First-principles data

With r²SCAN molecular dynamics, we obtain for the recoil ejection of F from the surface of (111)-oriented copper with 6.1 × 10¹⁴ fluorine atoms/cm² added to its bare surface (F recoil perpendicular to and away from the surface, outermost site, 3 F–Cu surface bonds, cell area 0.66 nm², 0 K) (remark: this method missed its lab check on differences between elements' cohesive energies; from the kinematics of one elastic head-on hit from behind, so not a sputtering threshold) a kinematic minimum of the He ion energy for producing the threshold recoil of 7.26 eV, a kinematic minimum of the Ne ion energy for producing the threshold recoil of 4.18 eV, a kinematic minimum of the Ar ion energy for producing the threshold recoil of 4.78 eV, a kinematic minimum of the Kr ion energy for producing the threshold recoil of 6.93 eV, a kinematic minimum of the Xe ion energy for producing the threshold recoil of 9.45 eV and a critical electron-beam energy for recoil ejection of 35.0 keV.

With r²SCAN molecular dynamics, we obtain for the recoil ejection of I from the surface of H-terminated Si(100)-(2×1) (initially one H per dimer atom) with 6.8 H atoms per nm² replaced by I (1.18 nm² slab at 0 K, outermost I launched along the outward normal, 1 bond to substrate Si) (remark: this method missed its lab check on differences between elements' cohesive energies; from the kinematics of one elastic head-on hit from behind, so not a sputtering threshold) a kinematic minimum of the He ion energy for producing the threshold recoil of 30.1 eV, a kinematic minimum of the Ne ion energy for producing the threshold recoil of 7.53 eV, a kinematic minimum of the Ar ion energy for producing the threshold recoil of 4.90 eV, a kinematic minimum of the Kr ion energy for producing the threshold recoil of 3.72 eV, a kinematic minimum of the Xe ion energy for producing the threshold recoil of 3.57 eV and a critical electron-beam energy for recoil ejection of 176 keV.

Calculations on the recoil ejection of Cl from the surface of reconstructed amorphous SiO<sub>2</sub> with OH, then OH replaced by Cl at 0.7 per nm² (T = 0 K, cell area A = 1.45 nm², outward recoil ⊥ surface, Cl bound to 1 surface Si, height −0.81 Å relative to the topmost atom) with r²SCAN molecular dynamics (remark: not checked against measurements; a learned potential made the glass; from the kinematics of one elastic head-on hit from behind, so not a sputtering threshold) yield a kinematic minimum of the He ion energy for producing the threshold recoil of 17.0 eV, a kinematic minimum of the Ne ion energy for producing the threshold recoil of 6.70 eV, a kinematic minimum of the Ar ion energy for producing the threshold recoil of 6.22 eV, a kinematic minimum of the Kr ion energy for producing the threshold recoil of 7.41 eV, a kinematic minimum of the Xe ion energy for producing the threshold recoil of 9.25 eV and a critical electron-beam energy for recoil ejection of 91.8 keV.